{"formula": "ReO3-type AlF3(110)", "case": "terminated by a half layer of F, with AlF beneath, from the bulk band edges", "xc": "r²SCAN", "ionization potential (IP) [eV]": 12.98}